First-principles data

According to rev-vdW-DF2//r2SCAN+rVV10, the reaction [C6H5N]H* + Ta(NtBu)(NMe2)3 → [C6H5N]Ta(NtBu)(NMe2)2* + HNMe2 (Ta(NtBu)(NMe2)3 = (tert-butylimido)tris(dimethylamido)tantalum) at a full inhibitor layer of aniline (bound by aniline → C6H6N* + ½ H2; 2.6 per nm²) on Mo (110), bare (1.54 nm² cell) (remark: not checked against measurements) has a saddle-point energy relative to the isolated reactants of 0.80 eV, a barrier height measured from the adsorbed state of 1.60 eV, a reaction energy from the separated reactants to the adsorbed products of -0.05 eV and a net reaction energy with reactants and products at infinite separation of -0.19 eV.

At the optB88-vdW//r2SCAN+rVV10 level, the reaction HfCl4 → HfCl3* + Cl* at a full inhibitor layer of butylphosphonic acid (bound by BuPO3H2 → PC4H10O3* + ½ H2; 4.8 per nm²), less one molecule per cell, on Pt (111), bare (1.67 nm² cell) (remark: not checked against measurements; an unconfirmed saddle; the reference layer relaxed to a lower form) shows a saddle-point energy relative to the isolated reactants of -1.39 eV, a barrier height measured from the adsorbed state of 0.95 eV and a transition-state destabilization by the inhibitor (positive if raised), inhibited minus uninhibited surface at their respective best sites of -0.17 eV.

According to r2SCAN+rVV10, the reaction O-H* + MoCl5 → O-MoCl4* + HCl at a full inhibitor layer of acetic acid (bound by AcOH + OH* → C2H3O2* + H2O; 4.1 per nm²), less one molecule per cell, on amorphous MoO3 with 4.1 OH per nm² (a model of molybdenum's native oxide) (1.46 nm² cell) (remark: not checked against measurements; a structure isn't fully relaxed; from a constrained structure, not a true saddle; one patch of a glass that a learned potential made; the products lie above the transition state; the reference layer relaxed to a lower form) has a saddle-point energy relative to the isolated reactants of -0.56 eV and a transition-state destabilization by the inhibitor (positive if raised), inhibited minus uninhibited surface at their respective best sites of -0.27 eV.

At the r2SCAN+rVV10 level, the reaction N-H* + Hf(NMe2)4 → N-Hf(NMe2)3* + HNMe2 (Hf(NMe2)4 = tetrakis(dimethylamido)hafnium) at a full inhibitor layer of (dimethylamino)trimethylsilane (bound by SiMe3(NMe2) + H* → SiC3H9* + C2H7N; 2.5 per nm²) on a-Si2N2O with NH2, OH and NH surface densities of 1.7, 3.4 and 3.4 nm⁻² (1.18 nm² cell) (remark: not checked against measurements; its edge-sharing tetrahedra may be unusually reactive; one patch of a glass that a learned potential made; the slab has a lower form) shows a saddle-point energy relative to the isolated reactants of 1.30 eV, a barrier height measured from the adsorbed state of 1.99 eV, a transition-state destabilization by the inhibitor (positive if raised), inhibited minus uninhibited surface at their respective best sites of 2.44 eV, a reaction energy from the separated reactants to the adsorbed products of 0.90 eV and a net reaction energy with reactants and products at infinite separation of 0.93 eV.

At the optB88-vdW//r2SCAN+rVV10 level, the reaction LaCp3 → C15H14La* + H* (by C-H scission, on the surface's metal atoms; LaCp3 = tris(cyclopentadienyl)lanthanum) at a full inhibitor layer of butanethiol (bound by BuSH → C4H9S* + ½ H2; 5.6 per nm²), less one molecule per cell, on clean TiN(100) (1.78 nm² cell) (remark: not checked against measurements; from a constrained structure, not a true saddle; the inhibitors move aside, over an unknown barrier; the reference layer relaxed to a lower form) shows a saddle-point energy relative to the isolated reactants of 2.47 eV, a barrier height measured from the adsorbed state of 3.51 eV and a transition-state destabilization by the inhibitor (positive if raised), inhibited minus uninhibited surface at their respective best sites of 2.56 eV.

According to rev-vdW-DF2//r2SCAN+rVV10, the reaction MoO2Cl2 → MoOCl2* + O* on W(110), with half a layer of O in threefold hollows (2×1) (1.13 nm² cell) (remark: r2SCAN+rVV10 missed its lab check on barriers; a higher saddle may lie on the way; a structure isn't fully relaxed; the path was followed in a higher electronic state) has a saddle-point energy relative to the isolated reactants of -1.81 eV.

According to rev-vdW-DF2//r2SCAN+rVV10, the reaction RuO4 → RuO3* + O* at a full inhibitor layer of 1-hexyne (bound by BuCCH → C6H9* + ½ H2; 6.3 per nm²) on bare Ru(0001) (1.57 nm² cell) (remark: not checked against measurements; a higher saddle may lie on the way; the top may be a constrained point on the way into the layer; the top of the way in, as none of the reaction's own was located) has a saddle-point energy relative to the isolated reactants of 2.33 eV and a transition-state destabilization by the inhibitor (positive if raised), inhibited minus uninhibited surface at their respective best sites of 6.87 eV.

At the rev-vdW-DF2//r2SCAN+rVV10 level, the reaction [C5H13O2Si]* + MoCl5 → Cl* + [C5H13O2Si]MoCl4* at a full inhibitor layer of trimethoxy(propyl)silane (bound by Si(nPr)(OMe)3 + H* → SiC5H13O2* + CH4O; 2.5 per nm²) on a-HfO2 with an OH site density of 6.7 sites/nm² (1.19 nm² cell) (remark: not checked against measurements; an unconfirmed saddle; one patch of a glass that a learned potential made) shows a saddle-point energy relative to the isolated reactants of 0.77 eV and a barrier height measured from the adsorbed state of 1.36 eV.

At the r2SCAN+rVV10 level, the reaction Ru(tmm)(CO)3 → Ru(tmm)(CO)2* + CO* (Ru(tmm)(CO)3 = tricarbonyl(trimethylenemethane)ruthenium) at a full inhibitor layer of (dimethylamino)trimethylsilane (bound by SiMe3(NMe2) → SiC5H14N* + ½ H2; 2.0 per nm²), less one molecule per cell, on bare Cu(100) (1.01 nm² cell) (remark: not checked against measurements) shows a saddle-point energy relative to the isolated reactants of -1.20 eV, a barrier height measured from the adsorbed state of 0.30 eV, a transition-state destabilization by the inhibitor (positive if raised), inhibited minus uninhibited surface at their respective best sites of 0.04 eV and a reaction energy from the separated reactants to the adsorbed products of -1.92 eV.

According to ωB97M-V//r2SCAN+rVV10, the reaction [C6H6N]* + GaCl3 → Cl* + [C6H6N]GaCl2 at a full inhibitor layer of aniline (bound by aniline + OH* → C6H6N* + H2O; 4.5 per nm²) on a-Al2O3 with an OH site density of 7.2 sites/nm² (1.11 nm² cell) (remark: not checked against measurements; an unconfirmed saddle; one patch of a glass that a learned potential made; the slab has a lower form) has a saddle-point energy relative to the isolated reactants of 0.89 eV and a barrier height measured from the adsorbed state of 1.46 eV.

According to r2SCAN+rVV10, the reaction O-H* + MoO2Cl2 → O-MoO2Cl* + HCl on Si0.5Ge0.5(100), with OH on each dimer's Si and H on its Ge, on alternate sides of the row (1.22 nm² cell) (remark: this method missed its lab check on barriers; one random arrangement of the alloy) has a saddle-point energy relative to the isolated reactants of -0.25 eV.

At the ωB97M-V//r2SCAN+rVV10 level, the reaction O-H* + HfCl4 → O-HfCl3* + HCl at a full inhibitor layer of benzoic acid (bound by PhCOOH + OH* → C7H5O2* + H2O; 3.4 per nm²), less one molecule per cell, on amorphous SiO2 with 4.1 OH per nm² (1.45 nm² cell) (remark: not checked against measurements; one patch of a glass that a learned potential made; the slab has a lower form) shows a saddle-point energy relative to the isolated reactants of -0.60 eV, a barrier height measured from the adsorbed state of 1.09 eV, a transition-state destabilization by the inhibitor (positive if raised), inhibited minus uninhibited surface at their respective best sites of 0.11 eV, a reaction energy from the separated reactants to the adsorbed products of -0.67 eV and a net reaction energy with reactants and products at infinite separation of -0.78 eV.

According to optB88-vdW//r2SCAN+rVV10, the reaction N-H* + HfCl4 → N-HfCl3* + HCl at a full inhibitor layer of pinacolborane (bound by HBpin + H* → BC6H12O2* + H2; 1.7 per nm²), less one molecule per cell, on a-Si3N4 with an areal density of 4.3 per nm² for NH2 and 4.3 per nm² for NH (1.16 nm² cell) (remark: not checked against measurements; its edge-sharing tetrahedra may be unusually reactive; one patch of a glass that a learned potential made; the slab has a lower form) has a saddle-point energy relative to the isolated reactants of -1.19 eV, a barrier height measured from the adsorbed state of 0.84 eV, a transition-state destabilization by the inhibitor (positive if raised), inhibited minus uninhibited surface at their respective best sites of 0.03 eV, a reaction energy from the separated reactants to the adsorbed products of -1.33 eV and a net reaction energy with reactants and products at infinite separation of -0.72 eV.

According to ωB97M-V//r2SCAN+rVV10 with a CCSD(T) cluster correction, the reaction Si-H* + Si3H8 → Si-SiH2(SiH3)* + SiH4 on (110) face of silicon in which every outermost atom carries one hydrogen atom (1.25 nm² cell) (remark: r2SCAN+rVV10 missed its lab check on barriers) has a saddle-point energy relative to the isolated reactants of 2.38 eV.

According to rev-vdW-DF2//r2SCAN+rVV10, the reaction MoO2Cl2 → MoOCl2* + O* at a full inhibitor layer of butanethiol (bound by BuSH → C4H9S* + H*; 4.4 per nm²) on clean NiSi(010) (Pnma setting, b the shortest axis) (1.13 nm² cell) (remark: not checked against measurements; from a constrained structure, not a true saddle; the slab has a lower form) has a saddle-point energy relative to the isolated reactants of 0.34 eV and a transition-state destabilization by the inhibitor (positive if raised), inhibited minus uninhibited surface at their respective best sites of 1.98 eV.

At the r2SCAN+rVV10 level, the reaction MoO2Cl2 → MoO2Cl* + Cl* at a full inhibitor layer of aniline (bound by aniline → C6H6N* + ½ H2; 3.0 per nm²) on Rh (111), bare (0.99 nm² cell) (remark: not checked against measurements; r2SCAN+rVV10's magnetism here may be an artefact) shows a saddle-point energy relative to the isolated reactants of -0.30 eV, a barrier height measured from the adsorbed state of 0.79 eV and a reaction energy from the separated reactants to the adsorbed products of -1.03 eV.

At the rev-vdW-DF2//r2SCAN+rVV10 level, the reaction O-H* + HfCp(NMe2)3 → O-Hf(C5H5)(NMe2)2* + HNMe2 (HfCp(NMe2)3 = (cyclopentadienyl)tris(dimethylamido)hafnium) on wurtzite-phase ZnO(0001) hydroxylated to a coverage of 5.6 bridge-bonded OH per nm² (1.08 nm² cell) (remark: r2SCAN+rVV10 missed its lab check on barriers; a lower path may exist; other bonds change too; the polar slab has an unscreened field) shows a saddle-point energy relative to the isolated reactants of -1.75 eV.

According to rev-vdW-DF2//r2SCAN+rVV10, the reaction Hf(NMe2)4 → Hf(NMe2)3* + NMe2* (Hf(NMe2)4 = tetrakis(dimethylamido)hafnium) on pristine cubic TaN(100), distorted (1.54 nm² cell) (remark: r2SCAN+rVV10 missed its lab check on barriers; a structure isn't fully relaxed; its electronic state is in doubt; the ideal slab's distortion is peculiar to this cell) has a saddle-point energy relative to the isolated reactants of -2.49 eV.

According to r2SCAN+rVV10, the reaction Ru(EtCp)2 → Ru(EtCp)* + EtCp* (Ru(EtCp)2 = bis(ethylcyclopentadienyl)ruthenium) at a full inhibitor layer of trimethoxy(propyl)silane (bound by Si(nPr)(OMe)3 → SiC6H15O3* + ½ H2; 1.4 per nm²) on Co (0001), bare (1.47 nm² cell) (remark: not checked against measurements; from a constrained structure, not a true saddle) has a saddle-point energy relative to the isolated reactants of 0.14 eV, a barrier height measured from the adsorbed state of 1.07 eV and a transition-state destabilization by the inhibitor (positive if raised), inhibited minus uninhibited surface at their respective best sites of 0.75 eV.

According to rev-vdW-DF2//r2SCAN+rVV10, the reaction MoO2Cl2 → MoO2Cl* + Cl* on hydroxylated (0001) surface of hexagonal La2O3 with 10.0 OH groups per nm² (1.20 nm² cell) (remark: r2SCAN+rVV10 missed its lab check on barriers; a higher saddle may lie on the way; an unconfirmed saddle; other bonds change too; the slab has a lower form; the surface has many forms, and lower ones may exist) has a saddle-point energy relative to the isolated reactants of -2.66 eV.

At the r2SCAN+rVV10 level, the reaction O-H* + HfCpCl3 → O-HfCl3* + CpH (HfCpCl3 = trichloro(cyclopentadienyl)hafnium) on disordered RuO2 layer on Ru(0001), with 3.8 OH per nm² (a model of ruthenium's native oxide) (1.57 nm² cell) (remark: this method missed its lab check on barriers; a structure isn't fully relaxed; one patch of a glass that a learned potential made) shows a saddle-point energy relative to the isolated reactants of -1.21 eV.